Computed values

| crystal | space group | system | method | remark | result |
|---|---|---|---|---|---|
| amorphous Si2N2O | - | reaction Si-O + H2 → Si-H + H-O of one molecule with one Si-O bond, at one 1.68 Å bond picked for a low product, with the attacked Si bonded to 3 O and 1 N, and the leaving O to 2 Si at an angle of 89° to the bond | r2SCAN on r2SCAN+rVV10 geometries | barely checked against measurements; a learned potential made the glass; probably about 0.2 eV too low, to judge by coupled cluster on molecules | transition-state energy (relative to the free gas and the empty glass) 2.44 eV; activation barrier (from the molecule's lowest state beside the bond) 2.00 eV |
| reaction W(N(CH3)2)2* → W(CH3NCH2)(N(CH3)2)* + H* on Si-terminated tetragonal WSi2(112) | - | - | optB88-vdW//rev-vdW-DF2 | this method puts whole depositions too far uphill | reaction energy (each species adsorbed separately) -0.30 eV |
| reaction SiH3SiHSiH3* → SiH3SiH* + SiH3* on Ru/Si-terminated CsCl-type RuSi(110) | - | - | harmonic transition-state theory on optB88-vdW//rev-vdW-DF2 | the same calculation in rev-vdW-DF2 missed its lab check on barriers; a bond is so stretched that an adsorbate may be little more than its pieces; the surface itself rearranges; only an estimate, as no saddle converged | log10 of the forward rate constant in s⁻¹ (200 °C) 8.0; log10 of the forward rate constant in s⁻¹ (300 °C) 8.7; log10 of the forward rate constant in s⁻¹ (400 °C) 9.3; log10 of the backward rate constant in s⁻¹ (300 °C, per site at unit coverages) 7.2 |
| aqueous oxidation of the Si-H bond of Si(SiH3)3-H (a cluster model of silicon) by H2O2 with HCl | - | 3 further explicit waters, etchant at 1 mol/L, its parts already together, one-step oxidation | ωB97M-V/C-PCM//B3LYP-D4 | this method missed its lab check | Gibbs energy of the reactant complex relative to the separated reactants (25 °C) 34.8 kJ/mol; Gibbs energy of the product complex relative to the separated reactants (25 °C) -389.2 kJ/mol |
| gallium on the aluminum site near the interface of a-Al2O3 on a-InGaZnO4 | - | 0.3 Å into the amorphous InGaZnO4 from interface 1, at a site bonded to 5 O, Fermi level at the VBM of amorphous InGaZnO4, against α-Ga and fcc Al | HSE06 | one site in one model; a hybrid's energy for a metal is a doubtful reference; not checked against measurements | formation energy (charge 0) 2.99 eV |
| c-Ge (Fd-3m) at a substitutional Bi doping level of 2.0×10²⁰ cm⁻³ (atomic fraction 0.463%) | - | periodic array of neutral dopants, at the undoped r2SCAN lattice, no spin-orbit coupling, conduction band edge taken at L | LAK on r2SCAN geometries | not checked against measurements | shift of the valence band edge on doping (aligned at the host's cores) -0.012 eV; spectral weight kept by the valence band edge 100 %; share of the valence band edge on Bi 0.6 %; shift of the conduction band edge on doping (aligned at the host's cores) -0.035 eV; spectral weight kept by the conduction band edge 97 %; share of the conduction band edge on Bi 1.4 % |
| single Si antisite atom on the Ir sublattice, 0.6 Å beneath the Si-terminated (011) surface of IrSi | - | axes b < a < c, Si relaxes off the site | BEEF-vdW on rescaled rev-vdW-DF2 geometries | the same calculation in rev-vdW-DF2 missed its lab check on pure metals; metastable, as the impurity lies lower away from the site | substitution energy (Si taken from solid Si, Ir returned to solid Ir) 1.01 eV |
| beta-Si3N4 | - | boron dopant on a silicon site next to an oxygen dopant on a nitrogen site, charge 0, on the N site with 3 Si at 1.73 Å, atom: O with 2 Si at 1.65 Å, part of the defect | HSE06 ΔSCF on r2SCAN geometries | such values missed their lab check | core-level O 1s binding-energy shift (relative to O on N's site at charge +1) -2.40 eV |
| low-cristobalite SiO2(101) with 4.9 single silanol groups per square nanometre | - | reaction O-SiMe2(NMe2)* + iPrOH → O-SiMe2(OiPr)* + HNMe2 (co-reactant's ligand exchange; following O-H* + SiMe2(NMe2)2 → O-SiMe2(NMe2)* + HNMe2; the grafted Si is bonded to one O of the surface), 1.63 nm² cell | r2SCAN+rVV10 | not checked against measurements | adsorption energy before reaction (negative if bound) -0.93 eV; reaction energy (from the separated reactants to the separated products) -0.42 eV; reaction energy (from the separated reactants to the separated products, at the best site found) -0.48 eV; reaction energy (from the separated reactants to the adsorbed products, before desorption) -0.81 eV; desorption energy of the gaseous product 0.38 eV |
| amorphous InGaZnO4 of low density (5.24 g/cm³) | - | O atom (neighbours Zn at 2.04 Å (which has 4 O), Zn at 2.05 Å (4 O), Zn at 2.13 Å (4 O), In at 2.16 Å (5 O); 3.33 Å from the defect) at an O vacancy holding one H (charge +1; as H on metal; the missing O was bonded to 2 Ga and 1 Zn; nearest metals Ga at 1.9 Å, Zn at 2.7 Å, Ga at 3.1 Å, Zn at 3.2 Å and Ga at 3.3 Å) | HSE06 on r2SCAN geometries | such values missed their lab check; a learned potential made the glass; the sign means little, as η is near 1 | quadrupole coupling C_Q of ¹⁷O -2.23 MHz; field-gradient asymmetry η 0.89 |
| one Mn atom on free-standing graphene with a divacancy | - | - | RPBE on r2SCAN+rVV10 geometries | the same calculation in r2SCAN+rVV10 missed its lab check | binding energy (at its deepest site, against the free atom, positive if bound) 4.03 eV; energy relative to the free atom (at the transition state for passing through) -3.71 eV; energy relative to an adatom on the pristine sheet (at its deepest site) -4.27 eV; energy relative to an adatom on the pristine sheet (at the transition state for passing through) -3.95 eV |
| clean (0001)-oriented α-Al2O3 surface | - | surface Al atom (bonded to 3 O, and to S of the adsorbate; 0.3 Å above the adsorbate-free surface's top heavy atom) beside intact adsorbed H2S, coverage 0.73 per nm² | PBEsol ΔSCF on r2SCAN+rVV10 geometries | its lab check passed, but had no case like this; at best metastable, as a reacted form is lower | core-level Al 2p3/2 binding-energy shift (relative to the substrate's own line) 0.00 eV |
| gas-phase reaction BiH2Ph → BiH + C6H6 | - | - | ωB97M(2)//PBE0-D3(BJ) | not checked against measurements; spin-orbit coupling is treated only roughly | reaction enthalpy at 298 K -21.4 kJ/mol |
| TaSi2 | #180 | Cu substituting for Ta at the (0001) stacking fault, with a shift of 1/6[2-1-10] | r²SCAN | - | Bader charge of Cu (on the site nearest the fault plane) -0.07 e; distance from Cu to its nearest atom (on the site nearest the fault plane) 2.375 Å; Bader charge of Cu (far from the fault) 0.00 e; distance from Cu to its nearest atom (far from the fault) 2.428 Å; relaxation volume (far from the fault) -1.0 Å³ |
| a free-standing (110) film of 5 cation layers cut from polar orthorhombic (Pca21) ZrO2 | - | polar axis c, bare | r2SCAN+rVV10 | not checked against measurements | polar displacement in the film's middle as a share of the bulk's (along the bulk's direction) 99 %; polar displacement of the cations relative to the anions in the film's middle (in-plane magnitude) 0.286 Å; polar displacement of the cations relative to the anions in the film's middle (out-of-plane magnitude) 0.004 Å |
| bare Ru(0001) slab | - | reaction [C6H17N2Si]* + RuCpEt(CO)2 → [C6H17N2Si]Ru(C5H5)Et(CO)* + CO (RuCpEt(CO)2 = dicarbonyl(cyclopentadienyl)(ethyl)ruthenium) at a full inhibitor layer of bis(dimethylamino)dimethylsilane (bound by SiMe2(NMe2)2 → SiC6H17N2* + ½ H2; 1.9 per nm²), 1.57 nm² cell | r2SCAN+rVV10 | not checked against measurements | reaction energy (from the separated reactants to the adsorbed products) 1.33 eV; reaction energy (from the separated reactants to the separated products) 1.37 eV |
| bare TiN(100) | - | reaction iPrOH → C3H7O* + H* (by C-H scission, with the H going to the surface's N; iPrOH = isopropanol), 1.16 nm² cell, gas at 10 Pa | transition-state theory on r2SCAN+rVV10 | this method missed its lab check on sticking probabilities; its electronic state is in doubt; the product can fall back, so it assumes a further step that takes 1 s; with estimated vibrations | log10 of the net rate per site in s⁻¹, ignoring competing reactions (150 °C) -14.2; log10 of the net rate per site in s⁻¹, ignoring competing reactions (250 °C) -13.9; log10 of the net rate per site in s⁻¹, ignoring competing reactions (350 °C) -13.7; log10 of the net rate per site in s⁻¹, ignoring competing reactions (450 °C) -13.5 |
| SiCl4 adsorbed on a free monolayer of MoS2 | - | coverage 0.72 per nm², intact | r2SCAN+rVV10 | - | deformation energy of the surface 0.00 eV; deformation energy of the adsorbate 0.00 eV; interaction energy of the deformed adsorbate and surface -0.38 eV; nonlocal dispersion term of the adsorption energy -0.30 eV; zero-point energy change on adsorption 0.01 eV; highest harmonic wavenumber of the adsorbate 614 cm-1 |
| m-HfO2 | - | bromine dopant on an oxygen site, on the O site with 3 Hf neighbours at a mean 2.08 Å, net spin 1 μB at charge +4 and 0 μB at charge +3 | r²SCAN | it has rearranged away from the named sites; one charge is never the lowest (negative U); one charge would lose its carrier to a band; from an extrapolated curve; such values missed their lab check | relaxation energy (charge +4, from the geometry of charge +3) 0.79 eV; Huang Rhys factor (charge +4, from the geometry of charge +3) 30 |
| Pd ad-cluster of 3 atoms on Cu(100) | - | lowest form found, unreacted with the surface | RPBE | the same calculation in r2SCAN+rVV10 missed its lab check | binding energy per atom against isolated adatoms (positive if bound) 0.13 eV; energy to detach one atom as an isolated adatom 0.23 eV; binding energy per atom against free atoms (positive if bound) 3.00 eV |
| WO3 | #14 | copper in an interstitial position | HSE06 | a lower state may be missing; this method missed its lab check on levels | zero phonon line (electron capture at charge +3) 1.69 eV; relaxation energy (electron capture at charge +3) 1.20 eV |
| MoSi2 | I4/mmm | Cu on Mo's site | r²SCAN | not checked against measurements; may not be converged with the cell's size | solution energy (against bulk Cu and bulk Mo) 3.47 eV |
| the reaction Ti(cyclo[CCHCHCHCH])(N(CH3)2)3* → Ti(N(CH3)2)3* + cyclo[CCHCHCHCH]* on Si-terminated TiSi(210) (axes b < c < a) | - | - | r2SCAN+rVV10//rev-vdW-DF2 | the same calculation in rev-vdW-DF2 missed its lab check | activation barrier from the adsorbed reactant 0.99 eV |
| Mo(110) (clean surface) | - | surface Mo atom (bonded to H and 10 Mo; 0.1 Å above the adsorbate-free surface's top heavy atom) beside intact adsorbed acetylacetone (enol), coverage 0.89 per nm² | r2SCAN+rVV10 | - | bond length Mo-H 2.12 Å; shortest bond length Mo-Mo 2.68 Å; longest bond length Mo-Mo 3.14 Å |